1. diamond cubic Si (Fd-3m), Pt on Si's site, charge -1, spin 1/2, about C1 symmetry, nucleus: Si with 1 Pt at 2.34 Å and 3 Si at 2.34 to 2.38 Å, 2.34 Å from the atom with the most spin: DFT-HSE06 (remark: not the lowest state that a search found; the ground state is unsure; rough, as it's sensitive to the k-mesh; the isotropic part lacks core polarization) ²⁹Si principal hyperfine coupling constant (smallest in magnitude) -107 MHz, median-magnitude eigenvalue of A(²⁹Si) -108 MHz, largest-magnitude principal value of the ²⁹Si hyperfine tensor -164 MHz
2. rutile TiO2 with 2 Sc for Ti and 1 O vacancy in 8 formula units, lowest arrangement found, (001) film at 0% biaxial strain, space group Imm2, the ideal rutile cell's axes a ≤ b, single domain at 0 K and fixed strain: DFT-PBEsol (remark: the same calculation in r2SCAN+rVV10 missed its lab check; undoped rutile TiO2 comes out much too soft) lowest principal value of the static dielectric constant κ 19.2, second-largest principal static dielectric constant 41.3, largest principal static dielectric constant 59.4
3. a Si dangling bond (backed by three O) near the interface of nitrided SiO2 on Si(001), 5.9 Å into the amorphous SiO2 from interface 1: DFT-HSE06 (remark: one site in one model; this method missed its lab check) effective correlation energy U for defect charge q = 0 1.67 eV
4. In-Zn-O in the amorphous phase (In:Zn at. ratio 1:1), O atom (bonded to 2 In and 2 Zn; 3.83 Å from the defect) at interstitial H (charge +1; as a hydroxyl; nearest metals In at 2.6 Å, Zn at 2.6 Å, In at 2.7 Å, In at 2.9 Å and In at 3.0 Å): DFT-r2SCAN (remark: not checked against measurements; a learned potential made the glass; includes a lasting rearrangement of the glass; without the cell's charged background, about 0.2 eV higher per unit of positive charge; with the core hole its sign may differ) initial-state O 1s core-level shift (CLS) from the mean O binding energy in the defect-free film 0.38 eV, change in the atom's initial-state O 1s binding energy on introducing the defect -0.04 eV
5. InAs (indium arsenide) (F-43m, #216), Shockley partial of 90° character, Burgers vector 1/6⟨112⟩, line along ⟨110⟩, glide plane (111), core structure: glide set, with the single-period reconstruction, dipole array with cores 21 Å apart: DFT-r2SCAN (remark: the same calculation in HSE06 missed its lab check; a filled level lies in the conduction band, which a lone core would probably empty) topmost filled level over both cores, measured from the top of the bulk valence band, at a bulk gap of 0.08 eV 0.32 eV, lowest empty electronic level of the two cores, referenced to the bulk E_v (E_g,bulk = 0.08 eV) 0.43 eV
6. In-Ga-O in the amorphous phase (In:Ga at. ratio 2:1), In atom (neighbours O at 2.15, 2.17, 2.21, 2.30, 2.42, 2.46 and 2.58 Å; nearest metal In at 3.08 Å; 4.04 Å from the defect) at an O vacancy (charge +1; the missing O was bonded to 4 In; nearest metals In at 1.9 Å, In at 2.1 Å, In at 2.3 Å, In at 2.5 Å and Ga at 3.4 Å): LAK on r2SCAN geometries (remark: a learned potential made the glass; it may ionize in a larger cell; this form is never the stable one in HSE06) s-projected atomic spin population (PAW sphere) 0.005 electrons, l = 1 projected spin population in the atom's PAW augmentation sphere 0.000 electrons, spin-up minus spin-down d occupation in the atom's PAW sphere 0.000 electrons
7. gaseous SbFBr, name: bromofluoroantimony: PBE0-D3(BJ)//ωB97X-D3(BJ) (remark: not checked against measurements; a ground state's spin is unsure) EA_ad 1.63 eV, anion VDE 1.74 eV
8. O vacancy in a stack of orthorhombic Hf0.5Zr0.5O2 between W(001) electrodes, 2.0 Å from the electrode's outer plane at interface 1, at a site bonded to 2 Hf + 1 W, 7.5×10¹³ per cm²: DFT-r2SCAN (remark: one site in one model) Bader electrons gained by the electrode from the defect 0.78, smallest tungsten–hafnium distance spanning the vacancy 3.04 Å
9. Ge, N_{Ge}–Va_{Ge} complex, at the measured lattice, charge -3, atom: Ge with 1 N at 1.95 Å and 3 Ge at 2.47 to 2.53 Å, 2.0 Å from the defect: HSE06 ΔSCF on r2SCAN geometries (remark: such values missed their lab check; one k-point can split like atoms by about 0.3 eV) Ge 2p core-electron binding energy shift (ΔCEBE) relative to the pristine lattice 0.03 eV
10. the reaction CH3NH* → CH3* + NH* on Ni/Si-terminated NiSi(010) (axes b < a < c): harmonic transition-state theory on rev-vdW-DF2 (remark: this method missed its lab check on barriers) log10(k_1/s⁻¹), forward step, T = 200 °C -5.3, log10(k_1/s⁻¹), forward step, T = 300 °C -2.1, log10(k_1/s⁻¹), forward step, T = 400 °C 0.2, common logarithm of the rate constant of the back reaction in s⁻¹ per site, at 300 °C and unit coverages -10.3
11. the aqueous cleavage of the Ge-S bond of Ge(OH)3-SGeH3 (a cluster model of sulfur-passivated germanium) by HCl, 3 further explicit waters, etchant at 1 mol/L, its parts already together, associative path: ωB97M-V/C-PCM//B3LYP-D4 (remark: this method missed its lab check) Gibbs free energy barrier at 25 °C (largest rise from the reactants or any preceding minimum) 64.2 kJ mol⁻¹, log10 of the Eyring rate constant per bond (s⁻¹) at 25 °C and 1 M preassociated etchant 1.5
12. OH-terminated m-HfO2(-111) (terminal OH: 2.3 nm⁻², bridging OH: 2.3 nm⁻²), Cl atom (in Cl3Si; bonded to Si) of reacted SiCl4 (split into Cl3Si (on Hf and O) and Cl (on Hf)), coverage 0.76 per nm²: r2SCAN+rVV10 (remark: other products may be lower) Cl-Si bond distance 2.12 Å, height above the topmost non-hydrogen atom of the adsorbate-free surface 2.7 Å